Calculated properties

When MgZnSi2As4 (Pc) is calculated with r²SCAN+D3(BJ) (remark: doubtful: it includes the strain energy of another functional's geometry), the energy of mixing from MgSiAs2 and ZnSiAs2 in the Pna21 structure is 9.688 meV/atom. We ran DFT (LDA) on ordered Mg0.25Zn0.75SiAs2 (#1) (remark: doubtful: it includes the strain energy of another functional's geometry) and found that its energy of mixing from MgSiAs2 and ZnSiAs2 in the Pna21 structure is 7.588 meV/atom.